Computed values

| Formula | Space group | System | Functional | Remark | Result |
|---|---|---|---|---|---|
| zinc-blende GaAs | F-43m | B on Ga's site next to Si on As's site | HSE06 hybrid DFT | B_Ga–Si_As(-1) can rearrange into a lower defect; shallow levels aren't counted | only thermodynamically stable charge state -1 e |
| orthorhombic PbBeF4 | Pnma | (100) facet, Pb-terminated, with F beneath | r²SCAN+rVV10 | - | outward shift δz of outer Pb atoms with respect to mid-slab -0.05 Å |
| monoclinic BaZn2(PO4)2 | P2_1/c | barium vacancy defect (VBa) | HSE06 hybrid DFT | - | (-1/0) level relative to the valence band maximum 0.82 eV; (-1/0) level's depth below the conduction band minimum 5.29 eV; (-2/-1) level relative to the valence band maximum 1.31 eV; (-2/-1) level's depth below the conduction band minimum 4.80 eV |
| Lu3AlO6 | R-3 | (21-34) surface, ending in LuO over LuO2, from the bulk band edges | r2SCAN meta-GGA | - | electron affinity (EA) 0.5 eV |
| Cd2SeS | P-4m2 | N on Se's site | r²SCAN+rVV10 with HSE06 band edges | further charges may be stable | N_unpaired (q = 0) 1; N_unpaired (q = -1) 0.00 |
| orthorhombic Bi2GeO5 | Cmc2_1 | germanium vacancy defect (VGe) | r²SCAN with HSE06 band edges | - | N_unpaired (q = +3) 1; N_unpaired (q = +2) 0.00; N_unpaired (q = 0) 2; N_unpaired (q = -4) 0.00 |
| NaPbB5O9 | P21/c | Fe on Na's site | r²SCAN with HSE06 band edges | further charges may be stable | (-3/-2) level relative to the valence band maximum 5.58 eV; (-3/-2) level's depth below the conduction band minimum 0.37 eV |
| rhodonite (CaMn4Si5O15) | - | (01-1) facet, terminated by a half-occupied layer of O, with Mn (out of MnO), O (out of MnO), a half-occupied layer of O and Si beneath | r²SCAN+U | - | surface energy γ 0.7 J/m² |